First-principles data

MgBi<sub>2</sub>S<sub>6</sub> in No. 12 was studied in MS0 (remark: doubtful: it includes the strain energy of another functional's geometry), where its ΔE<sub>f</sub> equals -0.38 eV/atom. Ti<sub>3</sub>Ru<sub>2</sub>Cu in No. 123 was studied in DFT (LDA) (remark: doubtful: it includes the strain energy of another functional's geometry), where its ΔE<sub>f</sub> equals -0.49 eV/atom. Within mBEEF, In<sub>2</sub>Al<sub>2</sub>As<sub>3</sub>Sb in No. 38 (remark: doubtful: it includes the strain energy of another functional's geometry) is found to have a ΔE<sub>f</sub> of -0.40 eV/atom. Nb<sub>3</sub>Mo in No. 71 was studied in RPA@r2SCAN, where its ΔE<sub>f</sub> equals -0.07 eV/atom. Within DFT-PBEsol, Sc<sub>2</sub>TlO<sub>4</sub>F in No. 12 is found to have a ΔE<sub>f</sub> of -2.60 eV/atom. Sn<sub>3</sub>GeSe<sub>8</sub> in No. 5 was studied in DFT-PBEsol, where its ΔE<sub>f</sub> equals -0.25 eV/atom. AgAuCd<sub>2</sub>Ga<sub>2</sub>Te<sub>6</sub> in No. 1 was studied in DFT-HSE06, where its ΔE<sub>f</sub> equals -0.42 eV/atom. Within DFT-PBEsol, Fe<sub>6</sub>SnGe in No. 123 is found to have a ΔE<sub>f</sub> of -0.02 eV/atom. Within MACE-MPA-0 (machine-learned potential), MgAc2O4 in I4/mmm is found to have a ΔE<sub>f</sub> of -3.26 eV/atom. AgHg<sub>2</sub>GaTe<sub>4</sub> in No. 121 was studied in DFT-PBEsol, where its ΔE<sub>f</sub> equals -0.18 eV/atom. Within PET-MAD-S 1.6 (machine-learned potential), Ag<sub>4</sub>Cu<sub>3</sub>AuSb<sub>4</sub> in No. 121 is found to have a ΔE<sub>f</sub> of 0.08 eV/atom. Within DFT-HSE06, Cu2Ga in P-3m1 is found to have a ΔE<sub>f</sub> of -0.12 eV/atom. Within DFT-r2SCAN, CsCaBrCl<sub>2</sub> in No. 127 is found to have a ΔE<sub>f</sub> of -2.54 eV/atom. KMg<sub>4</sub>Sb<sub>3</sub> in No. 123 was studied in PBEsol+D3(BJ), where its ΔE<sub>f</sub> equals -0.44 eV/atom. In<sub>4</sub>HfO<sub>8</sub> in No. 12 was studied in DFT-HSE06, where its ΔE<sub>f</sub> equals -2.01 eV/atom. TlMgYCl<sub>6</sub> in No. 149 was studied in r2SCAN+SOC, where its ΔE<sub>f</sub> equals -2.15 eV/atom.